{"formula": "rhombohedral Fe4Ni", "sg": "R-3m", "case": "at 6 GPa", "xc": "MEAM (force field)", "volume per atom [Å^3/atom]": 11.3}
{"formula": "trigonal Co3Cu", "sg": "P-3m1", "xc": "SCAN", "D(E) averaged from about 0.2 eV below to about 0.2 eV above EF [states/eV per atom]": 0.556, "near-EF spin polarization [%]": -53.22, "largest on-site spin moment [μ_B]": 1.809}
{"formula": "orthorhombic CaAl2HfO6", "sg": "Imm2", "xc": "HSE06@PBE", "computed min. direct gap [eV]": 6.013}
{"formula": "hexagonal InBNAs", "sg": "P-6m2", "xc": "PBE+D3(BJ)", "remark": "doubtful", "hole effective mass (harmonic mean over directions) [m0]": 0.226}